Simulation summary

* ferroelectric orthorhombic HfO2, Si_Hf–Ti_Hf center: HSE06 (remark: another spin is within 0.1 eV) net spin moment at charge -2 0 μ_B, net spin moment at charge -3 1 μ_B
* MgO (Fm-3m), N on O's site next to Ti on Mg's site: HSE06 net spin moment at charge +2 1 μ_B, net spin moment at charge +1 0 μ_B, net spin moment at charge 0 1 μ_B, net spin moment at charge -1 2 μ_B
* bixbyite O3Y2, Hf_Y–V_Y center: HSE06 (remark: the host may rearrange around Hf_Y–v_Y(+1)) net spin moment at charge +1 1 μ_B
* GaN, Mn_Ga–V_N center: HSE06 net spin moment at charge +3 4 μ_B, net spin moment at charge +2 3 μ_B, net spin moment at charge +1 4 μ_B, net spin moment at charge 0 5 μ_B, net spin moment at charge -1 4 μ_B
* zinc-blende AlAs (F-43m), Be on Al's site next to Te on As's site: HSE06 net spin moment at charge 0 0 μ_B
* tungstenite (S2W) (P63/mmc, hexagonal), Ta_W–H_i center: HSE06 net spin moment at charge 0 0 μ_B
* AsGa, Cu_Ga–V_As center: HSE06 (remark: the host may rearrange around Cu_Ga–v_As(-3)) net spin moment at charge -3 0 μ_B
* zinc-blende ZnSe (F-43m), Cl on Se's site next to a vacancy of Zn: HSE06 net spin moment at charge -1 0 μ_B
* monoclinic ZrO2 (P21/c), C on O's site next to a vacancy of O: HSE06 (remark: C_O–v_O(+8) is lower with its parts further apart; the host may rearrange around C_O–v_O(+8); C_O–v_O(+8) may not be converged) net spin moment at charge +8 0 μ_B
* rutile O2Sn (P42/mnm, tetragonal), V_Sn–H_i center: HSE06 (remark: v_Sn–H_i(+1) can rearrange into a lower defect; the host may rearrange around v_Sn–H_i(+1); v_Sn–H_i can rearrange into a lower defect; another spin is within 0.1 eV) net spin moment at charge +1 0 μ_B
* Si, B_Si–H_i center: HSE06 net spin moment at charge 0 0 μ_B
* zinc-blende Si0.5Ge0.5, Sn_Ge–H_i center, ordered alloy phase: HSE06 (remark: Sn_Ge–H_i(+1) can rearrange into a lower defect) net spin moment at charge +1 0 μ_B
* HfSiO4 (I41/amd), P on Si's site: HSE06 (remark: some electrons of P_Si(-5) may be the host's own; P_Si(-5) may not be converged) net spin moment at charge -5 0 μ_B
* C (Fd-3m), Al on C's site next to interstitial H: HSE06 net spin moment at charge 0 0 μ_B, net spin moment at charge -1 1 μ_B, net spin moment at charge -2 0 μ_B
* hexagonal La2O3 (P-3m1), Hf on La's site next to interstitial O: HSE06 (remark: the host may rearrange around Hf_La–O_i(-3)) net spin moment at charge -3 2 μ_B
* 2H-Se2W, Mo_W: HSE06 net spin moment at charge 0 0 μ_B